Task: estimate the DD-RSH-CAM result for the point defect Sn_Hf in monoclinic hafnium oxide (P2₁/c) (remark: this charge state isn't settled).
Answer: Sn–O nearest-neighbour bond length for charge +2 2.01 angstrom, distance of the Sn atom from the lattice site, charge +2 0.23 angstrom, Sn–O nearest-neighbour bond length for charge 0 2.02 angstrom, distance of the Sn atom from the lattice site, charge 0 0.05 angstrom, Sn–O nearest-neighbour bond length for charge -2 2.10 angstrom and distance of the Sn atom from the lattice site, charge -2 0.16 angstrom

Task: estimate the HSE06 result for the point defect Sn_Ti in anatase titanium dioxide.
Answer: Sn–O nearest-neighbour bond length for charge +2 1.97 angstrom, distance of the Sn atom from the lattice site, charge +2 0.11 angstrom, Sn–O nearest-neighbour bond length for charge 0 2.02 angstrom and distance of the Sn atom from the lattice site, charge 0 0.01 angstrom

Q: What does DD-RSH-CAM give for the point defect Sn_Si in sinoite (disilicon dinitride oxide) (remark: this charge state isn't settled)?
A: The Sn–O nearest-neighbour bond length for charge +1 is 1.92 angstrom, the distance of the Sn atom from the lattice site, charge +1 is 0.15 angstrom, the Sn–O nearest-neighbour bond length for charge 0 is 1.89 angstrom, the distance of the Sn atom from the lattice site, charge 0 is 0.12 angstrom, the Sn–N nearest-neighbour bond length for charge -2 is 2.04 angstrom and the distance of the Sn atom from the lattice site, charge -2 is 0.56 angstrom.